Calculated properties

## bcc antimony, under 2 GPa pressure
HSEsol results
near-Fermi-level density of states (DOS, window half-width ≈ 0.2 eV): 0.504 states/eV per atom
Fermi velocity averaged over the Fermi surface: 17.26 10⁵ m/s

## LuScMn4C4 (F222)
DFT-HSE06 results
near-Fermi-level density of states (DOS, window half-width ≈ 0.2 eV): 0.266 states/eV per atom

## ReW2S6 (Cm)
rev-vdW-DF2 results
near-Fermi-level density of states (DOS, window half-width ≈ 0.2 eV): 0.529 states/eV per atom

## NbNi3 (P6_3/mmc)
DFT-r2SCAN results
near-Fermi-level density of states (DOS, window half-width ≈ 0.2 eV): 0.529 states/eV per atom
structural energy difference relative to the P21/m form: 14.09 meV atom⁻¹

## Co7Ag (Fmm2)
mBEEF results
near-Fermi-level density of states (DOS, window half-width ≈ 0.2 eV): 0.682 states/eV per atom
spin polarization near E_F: -62.80 %
highest spin magnetic moment among all atomic sites: 1.863 μB

## Ni2Co3 (I4/mmm)
MVS results
near-Fermi-level density of states (DOS, window half-width ≈ 0.2 eV): 0.953 states/eV per atom
spin polarization near E_F: -71.83 %
highest spin magnetic moment among all atomic sites: 1.885 μB

## MnPtCu2 (P4/mmm), under 2.5 GPa pressure
DFT-HSE06 results
near-Fermi-level density of states (DOS, window half-width ≈ 0.2 eV): 0.158 states/eV per atom
spin polarization near E_F: -5.82 %
highest spin magnetic moment among all atomic sites: 4.328 μB

## Hf3Zr3CoBi2 (P-62m)
DFT-PBEsol results
near-Fermi-level density of states (DOS, window half-width ≈ 0.2 eV): 0.741 states/eV per atom

## Ru3Co2Al5 (R-3m)
OFR2 results
near-Fermi-level density of states (DOS, window half-width ≈ 0.2 eV): 0.629 states/eV per atom

## Sc2TiInO6 (R3), under 2 GPa pressure
LAK results
near-Fermi-level density of states (DOS, window half-width ≈ 0.2 eV): 0.365 states/eV per atom
spin polarization near E_F: 100 %
highest spin magnetic moment among all atomic sites: 0.792 μB

## Al2Y3 (P4/mmm), under 6 GPa pressure
DFT-HSE06 results
near-Fermi-level density of states (DOS, window half-width ≈ 0.2 eV): 0.426 states/eV per atom

## Ti5Co4Al (P4/mmm)
DFT-PBEsol results
near-Fermi-level density of states (DOS, window half-width ≈ 0.2 eV): 0.997 states/eV per atom
spin polarization near E_F: 13.23 %
highest spin magnetic moment among all atomic sites: 0.595 μB

## B4N2PAs (Pmm2)
SG4 results
near-Fermi-level density of states (DOS, window half-width ≈ 0.2 eV): 0.028 states/eV per atom

## In4NAs2Sb (R3m), -1% strain applied along the [0001] axis
DFT-HSE06 results
near-Fermi-level density of states (DOS, window half-width ≈ 0.2 eV): 0.092 states/eV per atom

## Zr4AsSe5 (C2/m)
HSE12 results
near-Fermi-level density of states (DOS, window half-width ≈ 0.2 eV): 0.269 states/eV per atom

## La2CuIrAs2O2 (P-4m2), (001) plane strained biaxially by -3%
TM results
near-Fermi-level density of states (DOS, window half-width ≈ 0.2 eV): 0.463 states/eV per atom

## FeGaSn (Pmmm)
WC results
remark: not the ground state; doubtful
near-Fermi-level density of states (DOS, window half-width ≈ 0.2 eV): 0.787 states/eV per atom
Fermi velocity averaged over the Fermi surface: 3.984 10⁵ m/s

## MnCu4Al5 (P4/mmm), lattice fixed to that of MnCu4Zn5
MS-PBEl results
near-Fermi-level density of states (DOS, window half-width ≈ 0.2 eV): 0.360 states/eV per atom
highest spin magnetic moment among all atomic sites: 2.452 μB

## mercury(II) oxide (P6_3mc)
rev-vdW-DF2 results
near-Fermi-level density of states (DOS, window half-width ≈ 0.2 eV): 0.088 states/eV per atom

## Co4Ga (I4/m), (001) plane strained biaxially by -3.6%
DFT-PBEsol results
near-Fermi-level density of states (DOS, window half-width ≈ 0.2 eV): 1.311 states/eV per atom
spin polarization near E_F: -64.13 %
highest spin magnetic moment among all atomic sites: 1.306 μB
MAE per atom (> 0 for easy axis): 0.149 meV atom⁻¹
E_MCA/V (easy axis positive): 2.268 MJ/m³
local orbital moment on the most magnetic species: 0.067 μB

## Ni2AuCuSn4 (P-3m1)
DFT-r2SCAN results
near-Fermi-level density of states (DOS, window half-width ≈ 0.2 eV): 0.395 states/eV per atom

## Sc2CoRh3Sn2 (Fmmm), -1.5% uniaxial strain along [100]
DFT-PBEsol results
near-Fermi-level density of states (DOS, window half-width ≈ 0.2 eV): 0.699 states/eV per atom
energy relative to the unstrained structure: 1.131 meV atom⁻¹
longitudinal stress in uniaxial tension (+) or compression (−): -1.208 GPa

## tungsten digermanide (P6_222)
LDA+SOC results
near-Fermi-level density of states (DOS, window half-width ≈ 0.2 eV): 0.328 states/eV per atom

## Ta7Mo (Pmmm)
MS-B86bl results
near-Fermi-level density of states (DOS, window half-width ≈ 0.2 eV): 1.088 states/eV per atom

## Ir8Ni (I4/mmm)
SCAN results
near-Fermi-level density of states (DOS, window half-width ≈ 0.2 eV): 0.937 states/eV per atom

## Al4W2Mo3 (P-3m1)
rSCAN results
near-Fermi-level density of states (DOS, window half-width ≈ 0.2 eV): 0.843 states/eV per atom

## Cu7Cd (Fm-3m), -0.75% strain applied along the [001] axis
MS-PBEl results
near-Fermi-level density of states (DOS, window half-width ≈ 0.2 eV): 0.312 states/eV per atom

## Sc5IrIn4 (P4/mmm), +0.5% biaxial strain in the (001) plane
DFT-r2SCAN results
near-Fermi-level density of states (DOS, window half-width ≈ 0.2 eV): 0.741 states/eV per atom
energy relative to the unstrained structure: -0.047 meV atom⁻¹
direction-averaged in-plane stress σ_ip (positive for tension): 0.289 GPa

## Ag (Fm-3m), -1.5% biaxial strain in the (110) plane
DFT (LDA) results
near-Fermi-level density of states (DOS, window half-width ≈ 0.2 eV): 0.267 states/eV per atom
Fermi velocity averaged over the Fermi surface: 14.08 10⁵ m/s

## Pt7Co (Fm-3m)
PBEsol+SOC results
near-Fermi-level density of states (DOS, window half-width ≈ 0.2 eV): 1.529 states/eV per atom
highest spin magnetic moment among all atomic sites: 2.015 μB
magnitude of the largest atomic orbital magnetic moment: 0.045 μB

## NiIn4Ag (P4/mmm), ε_biax = +1.5% in the (001) plane, all other strains zero
DFT (LDA) results
near-Fermi-level density of states (DOS, window half-width ≈ 0.2 eV): 0.422 states/eV per atom

## TiCuGa2 (Cmcm), lattice fixed to that of ScCuGa2
DFT-HSE06 results
near-Fermi-level density of states (DOS, window half-width ≈ 0.2 eV): 0.438 states/eV per atom